First-principles data

crystal & space group & functional & index of refraction & double refraction \\
\hline
IO$_{2}$F & C2, #5 & r2SCAN, of the electrons alone, at long wavelengths & 1.883 & 0.335 \\